r²SCAN+rVV10 predicts that an inhibitor layer of p-toluidine (bound by toluidine → C7H8N* + ½ H2) on bare TiN(100) (1.78 nm² cell) (remark: this method missed its lab check on layers' densities and losses) has a saturation coverage (until sites run out or further molecules gain over 0.8 eV less than the first) of 5.6 molecules per nm².

r²SCAN+rVV10 gives the reaction O-H* + RuCpEt(CO)2 → O-RuEt(CO)2* + CpH (RuCpEt(CO)2 = dicarbonyl(cyclopentadienyl)(ethyl)ruthenium) at a full inhibitor layer of bis(dimethylamino)dimethylsilane (bound by SiMe2(NMe2)2 + H* → SiC4H12N* + C2H7N; 2.1 per nm²) on amorphous SiO2 with 4.1 OH per nm² (1.45 nm² cell) (remark: not checked against measurements; an unconfirmed saddle; one patch of a glass that a learned potential made; the slab has a lower form) a transition-state energy (relative to the separated reactants) of 1.60 eV, an activation barrier (from the adsorbed state) of 2.38 eV and a shift of the transition-state energy by the inhibitor (inhibited less uninhibited surface, each at its best site) of 1.11 eV.